First-principles data

Task: estimate the r2SCAN+rVV10 result for the band of the wag of H bonded to two Si (mixed with the rock of SiH2 bonded to Ge and Si; wag of SiH2 bonded to Si; one mode per cell) at the reacting site after the step Si2H6(g) → Si2H5* + H* (at the two atoms of one dimer (bare Si and bare Ge)) on clean, 2×1-reconstructed (001) face of silicon (cell area 2.4 nm²) (remark: the product may have lower forms).
Answer: share of the named motion in the band 27 %

Q: What does r2SCAN+rVV10 give for the band of the rock of CH3 bonded to C (mixed with the rock of CH3 bonded to N; rock of CH2 bonded to C and N; the highest in wavenumber of 4 such; one mode per cell) at the reacting site after the step O-H* + Hf(NEtMe)4 → O-Hf(NEtMe)3* + HNEtMe on amorphous SiO2 with 4.1 OH per nm² (1.5 nm² cell) (remark: one small patch, and a learned potential made the glass; the product may have lower forms)?
A: The share of the named motion in the band is 26 %.